At the PBEsol+DMFT level, a (010) slab of Pt₃Fe₂ (#43) (film 9.7 angstroms in thickness) (remark: doubtful: the cells may differ in a second way, such as a distortion that only some of them made, so their differences needn't come from the stated change) shows a largest screened d-shell local moment in the paramagnetic phase of 2.924 μ_B and a largest instantaneous d-shell magnetic moment of 3.039 μ_B.
At the DFT (LDA) level, Se incorporated on the S sublattice (Se_S) (next to 6 Hf) in ZrHfCS (#187) (site fraction 1/8) shows a DOS within ~0.4 eV of EF of 0.223 states/eV per atom.